Calculated properties

- SiTe [Cmc21]: MN12-SX computed band gap 1.09 eV; vs measured: SiTe (amorphous): optical gap 1.24 eV (mobility edge to mobility edge transition, pump-probe reflectivity)
- monoclinic Ti2GeSi3 [C2]: LDA density of states within about 0.2 eV of the Fermi level 0.380 states/eV per atom